InGaZnO4 (amorphous, low density, 5.24 g/cm³), O atom (bonded to 1 In, 1 Ga and 1 Zn; 3.54 Å from the defect) at interstitial H (charge +1; as a hydroxyl; nearest metals Zn at 2.5 Å, Zn at 2.6 Å, Zn at 2.6 Å, In at 2.7 Å and In at 3.2 Å)
functional: DFT-r2SCAN
remark: not checked against measurements; a learned potential made the glass; includes a lasting rearrangement of the glass; without the cell's charged background, about 0.2 eV higher per unit of positive charge; with the core hole its sign may differ
initial-state O 1s core-level binding energy shift relative to the O average in the defect-free film: 0.06 eV
initial-state O 1s core-level binding energy shift relative to the same atom in the defect-free structure: 0.02 eV